Calculated properties

Q: What does rev-vdW-DF2//r2SCAN+rVV10 give for F2 adsorbed on H-terminated Si(110), with one H on each top Si atom (coverage 0.80 per nm², reacted: split into 2 × F (on Si), 1 F-F bond opened) (remark: not checked against measurements)?
A: The adsorption energy of the reacted state relative to the gas-phase molecule (negative if exothermic) is -7.33 eV.

Q: What does r2SCAN meta-GGA give for an O atom (bonded to 3 In and 1 Zn; to 2 In and 1 Zn without the defect; 3.54 Å from the defect) at an O vacancy (charge +2; the missing O was bonded to 4 In; nearest metals In at 2.1 Å, In at 2.4 Å, In at 2.5 Å, In at 2.6 Å and Zn at 3.7 Å) in amorphous InGaZnO_x (In/Ga/Zn molar ratio 5/1/3) (remark: such values missed their lab check; a learned potential made the glass)?
A: The ¹⁷O quadrupole coupling constant (C_Q) is 2.61 MHz and the quadrupole asymmetry parameter η is 0.69.

Q: What does transition-state theory on optB88-vdW//r2SCAN+rVV10 give for the reaction Mo(PhEt)2 → C16H19Mo* + H* (by C-H scission; Mo(PhEt)2 = bis(ethylbenzene)molybdenum) on Pt (111), bare (surface cell area 1.07 nm², p = 10 Pa) (remark: r2SCAN+rVV10 missed its lab check on sticking probabilities; crowded by its periodic images; the adsorbed molecule has a nearly broken bond; with estimated vibrations)?
A: The activation energy for reaction out of the adsorbed state from the Arrhenius equation at 250 °C is 1.17 eV and the common logarithm of the forward reaction rate coefficient (per second, from the adsorbed state) at 250 °C is 4.1.

Task: estimate the PBEsol at r2SCAN's lattice result for an oxygen-site vacancy neighboring nitrogen on the oxygen site in ZnO (charge -1, Cs symmetry, local vibrational mode: the 2nd highest of 3, mainly a stretch of Zn-N) (remark: its lab check passed, but had no case like this).
Answer: wave number within the harmonic approximation 619 cm⁻¹

Task: estimate the rev-vdW-DF2 result for an adlayer of Me-amd on Si-terminated MnP-type RhSi(011) (axes b < a < c) (1.58 nm² cell, Me-amd: N,N'-dimethylacetamidinate) (remark: a forced packing, past saturation).
Answer: electron work function at a surface coverage of 5.1 nm⁻² 4.79 eV and mean Bader partial charge summed over each adsorbate, at 5.1 adsorbates per square nanometer -0.73 e

Q: What does HISS give for V_Si near the interface of a pseudomorphic Si0.75Ge0.25 epilayer on Si(001) (0.7 Å into the Si from interface 1, at a site bonded to 4 Si, Fermi level at the VBM of Si0.75Ge0.25, against Si) (remark: one site in one model; a nearby site is lower; a lower state of another sort isn't counted; not checked against measurements)?
A: The E^f (q = +2) is 4.69 eV, the E^f (q = +1) is 4.56 eV, the E^f (q = 0) is 4.76 eV and the E^f (q = -1) is 5.37 eV.

Task: estimate the a collision-limit estimate on r2SCAN-D4//PBE0-D3(BJ) result for the gas-phase reaction In(iPr-amd) → In + iPr-amd (iPr-amd: N,N'-diisopropylacetamidinato) (remark: not checked against measurements; spin-orbit coupling is treated only roughly).
Answer: log10 of an upper bound on the high-pressure rate constant in s⁻¹ at 200 °C -17.1, log10 of an upper bound on the high-pressure rate constant in s⁻¹ at 300 °C -11.2 and log10 of an upper bound on the high-pressure rate constant in s⁻¹ at 400 °C -7.0

Task: estimate the r2SCAN-D4/SMD//B3LYP-D4 result for Si-N bond breaking by acid hydrolysis (H3O⁺ in water, Si3N4 cluster model Si(OH)3-NH2) (no further explicit waters, etchant at 1 mol/L, associative path) (remark: this method missed its lab check; the change with temperature is unreliable; with so few waters the separated reactants lie too high, so the etchant seems too reactive; ωB97M-V's Si-N barriers are far below those from measured etch rates).
Answer: log10 of the Eyring rate constant per bond (s⁻¹) at 80 °C and 1 M etchant 2.0 and log10 of the Eyring rate constant per bond (s⁻¹) at 160 °C and 1 M etchant 4.1

Task: estimate the rev-vdW-DF2//r2SCAN+rVV10 result for the reaction O-Ru(C5H5)* + HCOOH → O-Ru(O2CH)* + CpH (co-reactant's ligand exchange; following O-H* + RuCp2 → O-Ru(C5H5)* + CpH; the grafted Ru is bonded to one O and one OH of the surface) on α-cristobalite SiO2(101) surface with a single-silanol density of 4.9 nm⁻² (periodic surface cell, 1.63 nm²) (remark: not checked against measurements).
Answer: adsorption energy before reaction (negative if bound) -0.98 eV

Q: What does PBEsol + transition-state theory with r2SCAN vibrations give for the Si monovacancy on C49 TiSi2(021) with Si termination (non-reconstructed surface) (remark: the same calculation in r2SCAN missed its lab check on pure metals' adatoms; another, rearranged cut of this plane is lower; this ideal face wouldn't be stable in equilibrium)?
A: The log10 of the defect diffusion coefficient along [100] in cm²/s at 300 °C is -12.2, the log10 of the surface-layer thickness–diffusivity product for mass transport (δD, cm^3 s^-1), 100 °C, along [100], at exact stoichiometry is -32.4, the log10 of the surface-layer thickness–diffusivity product for mass transport (δD, cm^3 s^-1), 300 °C, along [100], at exact stoichiometry is -24.4 and the log10 of the surface-layer thickness–diffusivity product for mass transport (δD, cm^3 s^-1), 400 °C, along [100], at exact stoichiometry is -22.2.

Task: estimate the PBEsol ΔSCF on HSE06 geometries result for a Si atom (bonded to 1 O at 1.64 Å and 3 Si at 2.32 to 2.34 Å; 2.4 Å into the Si from the interface) in a stack of SiO2 film on the Si(001) substrate in model 3 (remark: atoms' shifts narrowly missed their lab check; one small model of the interface; the frozen core made Si's shifts 12% too large in test molecules).
Answer: Si 2p core-level shift with respect to the mean binding energy in the silicon interior 0.45 eV, initial-state Si 2p core-level shift with respect to the average line position in the Si interior 0.08 eV and electronic relaxation contribution to the Si 2p BE shift from the average over interior atoms of the silicon layer 0.37 eV

Q: What does r2SCAN+rVV10 give for a top Ga atom (originally bonded to 3 N and 2 Cl) carrying 1 hfac (the surface has 1 Cl fewer) on GaN(0001), with three Cl for every four top Ga atoms (1.05 nm^2 surface supercell) (remark: the polar slab has an unscreened field)?
A: The Bader charge of the Ga atom is 1.78 e, the sum of the Bader charges of the ligands is -0.77 e, the Ga atom outward displacement is -0.08 angstrom, the d_min(Ga–surface) is 1.93 angstrom and the number of bonds anchoring the gallium atom to the surface that remain is 3.